DFT results

diamond cubic Si [Fd-3m, No. 227], complex of interstitial C and a Sn substitutional, q = +1, point group Cs
functional: HSE06 at r2SCAN's lattice
mean C–Si distance over 3 neighbors of the defect C atom in a 64-site cell with one k-point: 1.806 Å